| Formula | Symmetry | Case | Functional | Remark | Result |
|---|---|---|---|---|---|
| Mg3Zr2 | R-3m | - | rVV10 | - | density of states within about 0.2 eV of the Fermi level 0.798 states/eV per atom |
| Mn-In compound MnIn | No. 191 | under uniaxial strain of +2% in the [11-20] direction, other dimensions fixed | MS1 | - | density of states within about 0.2 eV of the Fermi level 0.550 states/eV per atom; spin polarisation near the Fermi level -46.84 %; largest spin moment on one atom 3.782 μB |
| Ti2CuGe (titanium copper germanide) | No. 123 | - | r²SCAN | - | density of states within about 0.2 eV of the Fermi level 0.922 states/eV per atom; mean Fermi velocity 2.685 10⁵ m/s |
| K2TiNbO6 (potassium titanium niobium oxide) | No. 225 | - | HSE06 | - | density of states within about 0.2 eV of the Fermi level 0.398 states/eV per atom |
| HfGaSi (hafnium gallium silicide) | No. 74 | - | r²SCAN | - | density of states within about 0.2 eV of the Fermi level 0.565 states/eV per atom; Drude plasma energy (mean over directions) 5.708 eV; resistivity times mean free path, ρλ (mean over directions) 9.388 10⁻¹⁶ Ω m² |
| Mo-Ni compound Mo3Ni | No. 223 | - | SOGGA | - | density of states within about 0.2 eV of the Fermi level 1.036 states/eV per atom; shear modulus (Hill average) 121.2 GPa; Young's modulus (Hill average) 317.3 GPa; elastic constant C11 528.1 GPa; elastic constant C12 151.1 GPa; elastic constant C44 89.49 GPa |
| SrPt3Si2 (strontium platinum silicide) | No. 191 | - | TM | doubtful | density of states within about 0.2 eV of the Fermi level 0.544 states/eV per atom |
| Ti3MoSi2 (titanium molybdenum silicide) | No. 42 | under uniaxial strain of +2% in the [010] direction | LDA | - | density of states within about 0.2 eV of the Fermi level 0.758 states/eV per atom; energy relative to the unstrained cell 5.278 meV/atom; uniaxial stress, positive in tension 5.674 GPa |
| Nb-Ni-Sn compound NbNiSn | No. 216 | 3 GPa | r2SCAN+rVV10 | - | density of states within about 0.2 eV of the Fermi level 1.100 states/eV per atom; mean Fermi velocity 2.487 10⁵ m/s |
| VFeF6 (vanadium iron fluoride) | No. 148 | biaxially strained by -2% in the (0001) plane | optB88-vdW | - | density of states within about 0.2 eV of the Fermi level 0.653 states/eV per atom; spin polarisation near the Fermi level -100 %; largest spin moment on one atom 3.857 μB |
| MgPd2Cd | Fm-3m | - | LDA | - | density of states within about 0.2 eV of the Fermi level 0.404 states/eV per atom; mean Fermi velocity 7.997 10⁵ m/s |
| La2N (lanthanum nitride) | No. 123 | - | LDA | - | density of states within about 0.2 eV of the Fermi level 0.732 states/eV per atom; mean Fermi velocity 4.766 10⁵ m/s |
| La2AuZnSi2 (lanthanum gold zinc silicide) | No. 187 | - | WC | - | density of states within about 0.2 eV of the Fermi level 0.891 states/eV per atom |
| Ga4AlN4P | No. 160 | - | MS-B86bl | - | density of states within about 0.2 eV of the Fermi level 0.069 states/eV per atom |
| Mo-Ru-Cu compound Mo2RuCu | No. 99 | - | optB88-vdW | - | density of states within about 0.2 eV of the Fermi level 1.050 states/eV per atom; mean Fermi velocity 2.572 10⁵ m/s |
| TiVMo2O6 (titanium vanadium molybdenum oxide) | No. 146 | - | LDA | doubtful | density of states within about 0.2 eV of the Fermi level 0.615 states/eV per atom; spin polarisation near the Fermi level -31.63 %; largest spin moment on one atom 1.012 μB |
| Mo-Co compound MoCo | No. 123 | +2% biaxial (001) strain at constant perpendicular cell length | LDA | - | density of states within about 0.2 eV of the Fermi level 0.715 states/eV per atom; mean Fermi velocity 4.775 10⁵ m/s; energy relative to the unstrained cell 20.16 meV/atom; mean in-plane stress, positive in tension 12.63 GPa |
| TaHfV2N4 (tantalum hafnium vanadium nitride) | No. 25 | - | HSE06 | - | density of states within about 0.2 eV of the Fermi level 0.370 states/eV per atom |
| L10 NiPd | - | - | r²SCAN | - | density of states within about 0.2 eV of the Fermi level 1.266 states/eV per atom; mean Fermi velocity 3.204 10⁵ m/s; spin polarisation near the Fermi level -79.38 %; largest spin moment on one atom 0.966 μB |
| Ta-Pd compound Ta3Pd2 | No. 139 | biaxially strained by +1% in the (001) plane | r2SCAN+SOC | - | density of states within about 0.2 eV of the Fermi level 0.682 states/eV per atom; mean in-plane stress, positive in tension 2.727 GPa |
| Co-Rh-Al compound Co2RhAl | No. 123 | - | r2SCAN-L | - | density of states within about 0.2 eV of the Fermi level 0.987 states/eV per atom; mean Fermi velocity 2.367 10⁵ m/s; spin polarisation near the Fermi level -67.05 %; largest spin moment on one atom 1.719 μB |
| OsOBr2 | No. 71 | at the lattice parameters of OsOCl2 | vdW-DF-cx | - | density of states within about 0.2 eV of the Fermi level 0.250 states/eV per atom; mean Fermi velocity 7.284 10⁵ m/s |
| Sb3S2 | I4/mmm | - | vdW-DF2 | - | density of states within about 0.2 eV of the Fermi level 0.352 states/eV per atom |
| Ta-Nb-Co-Ni compound TaNbCo3Ni | No. 160 | - | r²SCAN | - | density of states within about 0.2 eV of the Fermi level 1.250 states/eV per atom |